Computed values

compound; symmetry; case; theory; remark; calculated E_gap [eV]
Mg2AuAg; -; (110)-oriented film, about 9 Å thick, with copper in place of the outermost silver; HSE06; -; 0.00
monoclinic La2CdHgSi2; C2; -; PBEsol; -; 0.00
tetragonal AgIn4(100) slab; I4/m; t_film = 10.3 Å; HISS; -; 0.00
rhombohedral InGaO2(11-20) slab; R-3m; t_film = 4.5 Å; LDA; doubtful: so small a gap may close between the k-points; 0.03